Simulation summary

crystal	space group	case	theory	remark	result
HfO2(001) (monoclinic, aminated, 3.8 bridging NH2 + 3.8 bridging OH per nm²)	-	surface O atom (bonded to 2 Hf, and to B of the adsorbate; 0.2 Å below the adsorbate-free surface's top heavy atom) beside intact adsorbed BCl3, coverage = 0.95/nm2	r2SCAN on r2SCAN+rVV10 geometries	the surface is metastable, as it has a lower form	ground-state q_Bader(O) -1.48 e; Bader atomic charge q(O) in the core-hole final state, hole charge counted -0.89 e
clean CoSi2(111) with the surface stacking sequence Si/Co/Si	-	Cl atom (bonded to P; one of 3 alike) of intact adsorbed PCl3, coverage = 0.91/nm2	PBEsol ΔSCF on r2SCAN+rVV10 geometries	its lab check passed, but had no case like this; at best metastable, as a reacted form is lower	BE(Cl 2p3/2) relative to the Fermi edge with single-line experimental calibration 199.03 eV
V_C near the polar-face nitrided SiO2–4H-SiC interface	-	3.2 Å into the 4H-SiC from interface 2, the C face, (000-1), of 4H-SiC against nitrided SiO2, at a site bonded to 4 Si, Fermi level at the VBM of 4H-SiC, against graphite	DFT-HSE06	one site in one model; not converged with the cell's size; not checked against measurements	formation energy of the defect with charge q = +2 1.00 eV
Nb2N	P-31m	Y diffusing by the vacancy mechanism, on the Nb sublattice, in a pair with one Nb vacancy	DFT-r2SCAN	-	net atomic charge of Y from Bader analysis, lowest-energy state 1.49 e; local magnetic moment on Y in the most stable configuration 0 Bohr magnetons; defect-induced volume change upon relaxation, lowest-energy state 2.3 Å3; d_min(Y-N) in the lowest-energy configuration 2.27 Å
(101) surface of α-cristobalite SiO2 with 4.9 Q³ silanols/nm²	-	band of the rock of CH3 bonded to Si (the highest in wavenumber of 3 such; 2 modes per cell) at the reacting site after the step O-H* + SiMe3(OEt) → O-SiMe2(OEt)* + CH4, supercell cross-section 1.6 nm²	DFT-PBEsol	such values missed their lab check in r2SCAN+rVV10; the product may have lower forms	intensity-weighted average harmonic wavenumber 808 cm-1
gas-phase reaction CH3CH2N(CH3)CH3 → CH3CH2NCH3 + CH3	-	-	a collision-limit estimate on PBE0-D3(BJ) with Lindemann falloff	not checked against measurements	log10 of the upper-bound rate coefficient in s⁻¹ (300 °C, 100 Pa N2 buffer gas) -9.1
clean GaN(11-20) slab	-	reaction B(C2H5)3(g) → B(C2H5)2* + C2H5* (dissociative adsorption; B(C2H5)2 goes to the N atom and C2H5 to the Ga atom) at two bonded surface atoms (bare Ga and bare N), slab area 1.14 nm² per cell	transition-state theory on HSE06-D3(BJ)//r2SCAN+rVV10	r2SCAN+rVV10 missed its lab check on barriers	log10 of the first-order rate constant in s⁻¹ for barrier crossing from the adsorbed state at 700 °C 11.0; log10 of the first-order rate constant in s⁻¹ for barrier crossing from the adsorbed state at 900 °C 11.4; log10 of the first-order rate constant in s⁻¹ for barrier crossing from the adsorbed state at 1100 °C 11.7
clean Ta(110)	-	ordered monolayer of the thiol C7H8S (R-SH → RS* + ½ H2, R = benzyl)	optB88-vdW on rev-vdW-DF2 geometries	not checked against measurements; a small difference, which magnifies errors; at one density or more, a packing with broken molecules is lower, so the layer may not last; at one density or more, a ring has leant over, and binds through its carbons	grafting energy per additional molecule between grafting densities of 3.72 and 4.35 nm⁻² (negative = favourable) -1.8 eV
normal Ge-O bond in the near-interface region of the GeO2/Ge(001) stack	-	1.4 Å into the amorphous GeO2 from interface 1, total charge 0, reaction: among the atoms of Ge-O + H2O, a step that breaks Ge-O and O-H and forms Ge-O and O-H	DFT-HSE06	one path at one site in one model; not checked against measurements	initial-state energy, EIS, with the lone neutral site and H2O in the gas phase as the energy zero -0.01 eV; energy of the final state with respect to the neutral site plus free H2O 0.29 eV
amorphous InGaO_x (In/Ga = 1/2)	-	O atom (bonded to 2 Ga; to 1 In and 2 Ga without the defect; 2.67 Å from the defect) at an O vacancy holding one H (charge -1; as H on metal; the missing O was bonded to 2 In and 1 Ga; nearest metals Ga at 1.6 Å, In at 2.4 Å, In at 2.5 Å, Ga at 3.2 Å and Ga at 3.4 Å)	DFT-r2SCAN	such values missed their lab check; a learned potential made the glass; metals trap two of the electrons, and in HSE06 such forms are almost never as stable as charge +1; includes a lasting rearrangement of the glass	electric quadrupole coupling constant C_Q of the O-17 nucleus -6.61 MHz; EFG asymmetry parameter η 0.49
rock-salt MgO	-	vacancy-Ga pair (VO–GaMg), charge 0, spin 1/2, about C4v symmetry, nucleus: Mg with 6 O at 2.03 to 2.12 Å, 4.25 Å from the atom with the most spin, mean of 4 alike	DFT-HSE06	the isotropic part lacks core polarization	²⁵Mg isotropic hyperfine coupling constant -2.68 MHz; anisotropic ²⁵Mg hyperfine coupling constant b (A∥ = a + 2b) -0.20 MHz
gaseous LaH(OiPr)2	-	name: hydridodiisopropoxolanthanum	G0W0@ωB97X-D3(BJ)//ωB97X-D3(BJ)	not checked against measurements	ionization energy of occupied level 7, counted from the highest, degenerate levels grouped 14.5 eV; ionization energy of occupied level 8, counted from the highest, degenerate levels grouped 14.9 eV; ionization energy of occupied level 9, counted from the highest, degenerate levels grouped 15.8 eV; ionization energy of occupied level 10, counted from the highest, degenerate levels grouped 18.6 eV; ionization energy of occupied level 11, counted from the highest, degenerate levels grouped 22.2 eV; ionization energy of occupied level 12, counted from the highest, degenerate levels grouped 23.5 eV
SiH3 on the Si-terminated (110) surface of Mo3Si precovered with 14.8 F/nm²	-	cell cross-section 1.35 nm^2	optB88-vdW//rev-vdW-DF2	the same calculation in rev-vdW-DF2 missed its lab check on clean surfaces; the surface itself rearranges; the layer rearranges into a lower form than its reference; the layer has a lower arrangement that the search missed; may include a further rebuilding of the surface	E_f (vs. SiH4(g), H2(g)) -0.05 eV; ΔΔE_ads vs. clean surface (positive = weaker binding) 0.94 eV
rearranged form of amorphous InGaZnO4 with OH	-	recoil ejection of H from the surface, kick along the outward normal to the H atom, which has 1 H-O bond to the surface and is outermost, 1.16 nm² cell at 0 K	DFT-r2SCAN	not checked against measurements; a learned potential made the glass	vertical dissociation energy for removing a neutral hydrogen atom at fixed geometry 5.12 eV
ethylenediamine-promoted Si–O bond hydrolysis of the SiO2 cluster model Si(OSiH3)3-OH in water	-	extra explicit waters: 3, etchant: 1 M, mechanism: associative	ωB97M-V/SMD//B3LYP-D4	this method missed its lab check	electronic energy of the pre-reaction complex with respect to the separated reactants -71.6 kJ/mol; TS1 electronic energy relative to infinitely separated reactants (Si-O bond forming, H transferring) -25.7 kJ/mol; electronic energy of adduct IM1 with respect to the separated reactants -39.1 kJ/mol; electronic energy of the hydrogen-transfer transition state (TS2) referenced to the infinitely separated reactants -37.7 kJ/mol; electronic energy of the adduct intermediate IM2 with respect to the separated reactants -66.3 kJ/mol; electronic energy change from the separated reactants to transition state 3 (hydrogen transfer) -26.1 kJ/mol
the reaction Ir(hfac)(CO)2* → Ir(hfac)(CO)* + CO* on Ir(111) precovered with 23.0 B per nm²	-	1.61 nm² cell, hfac: hexafluoroacetylacetonate	harmonic transition-state theory on RPBE//rev-vdW-DF2	the layer has a lower arrangement that the search missed; the surface itself rearranges; the layer rearranges into a higher form than its reference, and a lower one may exist; the search may have missed a lower arrangement of the layer; may be too fast, as any rise to the separated fragments isn't counted	log10 of the fraction of gas-phase collisions with the surface that lead to reaction at 300 °C -7.3